First-principles data

## Os₂Rb₂O₉ in R3̄m, no. 166
r2SCAN results
density: 4.31 g/cm3
energy relative to competing phases: 111 meV/atom
cohesive energy of the solid: 4.53 eV/atom

## LiBO2 in Pna21
r2SCAN+rVV10 results
density: 2.90 g/cm3
energy relative to competing phases: -42 meV/atom
cohesive energy of the solid: 6.01 eV/atom
experimental value: LiBO2 (phase not stated): density = 2.18 g/cm³ (298 K, monoclinic)

## LaLi₂As₂ in I4/mmm, no. 139
PBE results
density: 5.04 g/cm3
energy relative to competing phases: 84 meV/atom
cohesive energy of the solid: 3.63 eV/atom
density of states at the Fermi level: 0.49 per eV per atom

## Cu₄NaAs₂ in R3̄m, no. 166
r2SCAN+rVV10 results
density: 6.38 g/cm3
cohesive energy of the solid: 3.58 eV/atom
density of states at the Fermi level: 0.28 per eV per atom